Computed values

We ran DFT-PBEsol on a two-dimensional (2D) nanosheet of SnSe and found that its electron affinity is 3.52 eV.
We ran MACE-MPA-0 (machine-learned potential) on Al₄ZnCdO₈ [#216] and found that its volume is 10.3 Å³/atom.